DFT results

| formula | symmetry | functional | bulk elastic modulus [GPa] |
|---|---|---|---|
| La6Ir3Ag | P21/m | r²SCAN+rVV10 | 55 |
| C8 Mo1 V15 | Cm, #8 | r²SCAN | 240 |
| Hg1 Se3 Zn2 | Cc, #9 | r²SCAN+D4 | 62 |
| Nb2 Ta4 W3 | I4/mmm, #139 | r²SCAN | 226 |